AlMe2Cl adsorbed on amorphous HfO2 with 6.7 F per nm², coverage 0.84 per nm², intact
functional: rev-vdW-DF2//r2SCAN+rVV10
remark: not checked against measurements; one small patch, and a learned potential made the glass; counts from the monomer, though the vapour can be largely dimers; the surface is metastable, as it has a lower form
adsorption energy (negative if bound): -1.68 eV

amorphous In-Ga-Zn oxide (In:Ga:Zn = 3:1:1), O atom (neighbours Ga at 1.83 Å (which has 3 O), Zn at 2.03 Å (5 O), In at 2.20 Å (6 O), In at 2.64 Å (6 O); 2.82 Å from the defect) at an O vacancy (charge +1; the missing O was bonded to 2 In, 1 Ga and 1 Zn; nearest metals Ga at 1.9 Å, In at 2.4 Å, In at 2.5 Å, Zn at 2.5 Å and In at 3.6 Å)
functional: HSE06 on r2SCAN geometries
remark: a learned potential made the glass; it may ionize in a larger cell; this form is never the stable one in HSE06
net s spin on the atom (in its PAW sphere): 0.006 electrons
net p spin on the atom (in its PAW sphere): 0.037 electrons

cubic Sc2O3 in Ia-3, interstitial As, in the growth that favours it most, with chemical potentials relative to the elements of 0 eV for As
functional: r2SCAN with HSE06 band edges
remark: a lower state may be missing; not checked against measurements
formation energy with Fermi level at valence band top (charge +2): -0.13 eV
formation energy with Fermi level at valence band top (charge +1): 2.24 eV
formation energy with Fermi level at valence band top (charge 0): 6.58 eV
formation energy with Fermi level at valence band top (charge -1): 10.47 eV
formation energy with Fermi level at valence band top (charge -2): 14.18 eV
formation energy with Fermi level in mid gap: 5.09 eV

silicon (110) surface, fully hydrogen-terminated with one H per top Si atom, after adsorbing 4.8 HCl per nm², in-plane supercell area: 1.25 nm2
functional: r2SCAN+rVV10
remark: a rebuilt layer, which a real surface needn't reach
mean Bader charge before the modification (lifted surface Si bonded to 2 Cl of the added atoms): 0.67 e
mean Bader charge after the modification (lifted surface Si bonded to 2 Cl of the added atoms): 2.04 e
mean length of the intact back bonds to Si before the modification (lifted surface Si bonded to 2 Cl of the added atoms): 2.344 Å
mean length of the intact back bonds to Si after the modification (lifted surface Si bonded to 2 Cl of the added atoms): 2.335 Å

amorphous form of Ga$_{2}$O$_{3}$, O atom (neighbours Ga at 1.86 Å (which has 4 O), Ga at 1.89 Å (5 O), Ga at 1.98 Å (4 O); 2.69 Å from the defect) at interstitial H (charge -1; as H on metal; nearest metals Ga at 1.6 Å, Ga at 2.3 Å, Ga at 2.6 Å, Ga at 2.7 Å and Ga at 3.1 Å)
functional: LAK ΔSCF on r2SCAN geometries
remark: not checked against measurements; a learned potential made the glass; usually not the lowest form at this charge; includes a lasting rearrangement of the glass; without the cell's charged background, about 0.2 eV higher per unit of positive charge
core-level O 1s binding-energy shift (relative to its element's mean in the defect-free film): 0.26 eV

(10-14) surface of NiCl$_{2}$ with one extra NiCl$_{2}$ unit, added Ni atom (originally bonded to 4 Cl) carrying 1 NH3, in-plane supercell area: 1.44 nm2
functional: r2SCAN+rVV10
Bader charge of the Ni atom: 1.09 e
total Bader charge of the ligands: 0.15 e
outward displacement of the Ni atom: 0.57 Å
length of the Ni atom's shortest bond to the surface: 2.20 Å
number of the Ni atom's remaining bonds to the surface: 3

gas-phase dissociative ionization e⁻ + SeH(OiPr) → Se(OiPr)⁺ + H + 2 e⁻
functional: ωB97M-V//ωB97X-D3(BJ)
remark: not checked against measurements
thermochemical threshold energy at 0 K: 11.29 eV

HBr adsorbed on α-cristobalite SiO$_{2}$(101) with 2.4 –OSi(CH3)3 and 2.4 –OH per nm², associative (non-dissociative) adsorption at 0.61 nm⁻²
functional: HSE06-D3//r2SCAN+rVV10
remark: not checked against measurements; one of several forms of this termination
adsorption energy (negative if bound): -0.49 eV